CaCu (space group Cmcm) | r2SCAN meta-GGA | density of states within about 0.2 eV of the Fermi level 0.518 states/eV per atom | mean Fermi velocity 5.789 10⁵ m/s
Fe3Rh4Ge (space group P4/mmm), pressurized to 8 GPa | AM05 | density of states within about 0.2 eV of the Fermi level 0.933 states/eV per atom | spin polarisation near the Fermi level -66.68 % | largest spin moment on one atom 3.027 μB